fluorinated α-Al<sub>2</sub>O<sub>3</sub>(0001) (5.1 nm⁻² terminal F, 5.1 nm⁻² bridging F) with adsorbed HCl, coverage 0.73 per nm², intact by HSE06-D3//r²SCAN+rVV10 (remark: not checked against measurements) → adsorption energy (negative if bound) -0.39 eV
CH<sub>3</sub>CHCH<sub>2</sub> adsorbed on the Ru(0001) surface by rev-vdW-DF2 (remark: this method missed its lab check) → adsorption energy (negative if bound) -1.45 eV, formation energy (against CH4(g) and H2(g)) 1.38 eV
HCl adsorbed on the Si-precovered (2.6 nm⁻²), Ni/Si-terminated (111) surface of NiSi, 1.16 nm² cell by rev-vdW-DF2 (remark: this method missed its lab check on clean surfaces) → adsorption energy (negative if bound) -0.25 eV, change in adsorption energy from the clean surface (positive if weaker) 0.03 eV
HCl adsorbed on amorphous SiO<sub>2</sub> (F: 4.1 nm⁻²), coverage 0.69 per nm², intact by RPA@PBEsol//r²SCAN+rVV10 (remark: not checked against measurements; one small patch, and a learned potential made the glass; the surface is metastable, as it has a lower form) → adsorption energy (negative if bound) -0.19 eV